Calculated properties

an O vacancy near the interface of amorphous ZrO2 on amorphous Al2O3, 5.6 Å into the amorphous ZrO2 from interface 2, at a site bonded to 3 Zr
functional: TASK
remark: one site in one model; a nearby site is lower; a lower state of another sort isn't counted; the defect moves or rebonds away from this site; includes a wider rearrangement of the stack; not converged with the cell's size; a lower structure may be missing; the same calculation in HSE06 missed its lab check
defect level (+2/+1) above EV of a-ZrO₂: 2.56 eV

surface reaction H₂(ads) → 2 H(ads) on Si-terminated WSi₂(112) (tetragonal phase)
functional: optB88-vdW//rev-vdW-DF2
remark: the same calculation in rev-vdW-DF2 missed its lab check
reaction barrier measured from the adsorbed reactant: 0.72 eV
TS energy vs. gas-phase reactant: 0.64 eV

a free-standing (111) film of 2 cation layers cut from polar orthorhombic (Pca21) Hf0.5Zr0.5O2, polar axis c, Hf and Zr in alternate planes, with 4 H2O taken up on each face and 1 × (H⁺ taken off on the positive face and H⁺ added on the negative face) per 45 Å² cell
functional: r2SCAN+rVV10
remark: not checked against measurements; some molecules are loosely bound and turn easily; sensitive to the arrangement of H; the k-mesh can miss a band edge
ionization energy at the positive polar face: 6.22 eV
ionization potential (IP) of the negative polar face: 5.19 eV

the gas-phase dissociative electron attachment e⁻ + S(OH)(OiPr) → S(OiPr)⁻ + OH
functional: CCSD(T)//ωB97X-D3(BJ)
remark: not checked against measurements
thermodynamic threshold (T = 0 K): 1.41 eV

interstitial hydrogen near the SiO₂/Si(110) heterointerface, bonded to 2 Si (charge +1) or 1 Si (charge -1), 0.1 Å into Si from interface 2
functional: HSE06 hybrid DFT
remark: one site in one model; this method missed its lab check
one third of the trace of the 29Si hyperfine tensor A, atom with the most spin, charge state 0: -271.7 MHz

amorphous InGaZnO₄ with a low mass density of 5.53 g cm⁻³, In atom (neighbours O at 2.13, 2.17, 2.17, 2.21 and 2.35 Å; nearest metal Zn at 3.06 Å; 2.86 Å from the defect) at interstitial H (charge +1; as a hydroxyl; nearest metals In at 2.6 Å, In at 2.6 Å, In at 2.7 Å, Ga at 2.8 Å and Ga at 2.8 Å)
functional: r2SCAN ΔSCF
remark: not checked against measurements; a learned potential made the glass; includes a lasting rearrangement of the glass; without the cell's charged background, about 0.2 eV higher per unit of positive charge
ΔEB(In 3d) with respect to the pristine-film In average: 0.68 eV

the gas-phase dissociative electron attachment e⁻ + AlCl2(NHtBu) → AlCl(NHtBu) + Cl⁻
functional: PBE0-D3(BJ)//ωB97X-D3(BJ)
remark: not checked against measurements
thermodynamic threshold (T = 0 K): 1.40 eV

hydroxylated monoclinic ZrO2(-111), with 4.5 bridging OH per nm², reaction RuCpEt(CO)2 → Ru(C5H5)(CO)2* + Et* (RuCpEt(CO)2 = dicarbonyl(cyclopentadienyl)(ethyl)ruthenium), 1.33 nm² cell
functional: optB88-vdW//r2SCAN+rVV10
remark: not checked against measurements
reaction energy before product desorption, relative to the separated reactants: 0.21 eV

gaseous OsO4, name: osmium tetroxide
functional: PBE0-D3(BJ)//ωB97X-D3(BJ)
vertical ionization potential: 12.64 eV

B20 CoSi (space group P2₁3, No. 198), S-on-Co substitution
functional: DFT (PBEsol)
remark: not checked against measurements
formation energy relative to the unstrained crystal at -1.5% hydrostatic volume strain: 204 meV
formation energy relative to the unstrained crystal at +1.5% hydrostatic volume strain: -202 meV
formation energy shift under -2% in-plane biaxial strain on (001), energetically preferred orientation: 274 meV
formation energy shift under +2% in-plane biaxial strain on (001), energetically preferred orientation: -412 meV
change in defect formation energy at -1% strain under uniaxial stress along [100], most favorable orientation: 34 meV
change in defect formation energy at +1% strain under uniaxial stress along [100], most favorable orientation: -71 meV

TiCl₄ on fluorinated α-Al₂O₃(11̄02) with a terminal F coverage of 8.2 nm⁻² and a bridging F coverage of 8.2 nm⁻², coverage 0.82 per nm², reacted: split into TiCl3 (on F) and Cl (on Al), 1 Ti-Cl bond opened
functional: r2SCAN+rVV10
remark: not checked against measurements; the surface is metastable, as it has a lower form; other products may be lower
reactive adsorption energy from the gas (negative if exothermic): -2.42 eV

Ru(0001), with a full layer of H in fcc hollows, band of the up-and-down vibration of H bonded to three Ru (16 modes per cell), cell area 1.0 nm²
functional: rev-vdW-DF2
remark: such values missed their lab check in r2SCAN+rVV10
intensity-weighted harmonic frequency ΣI_iω_i/ΣI_i: 1177 1/cm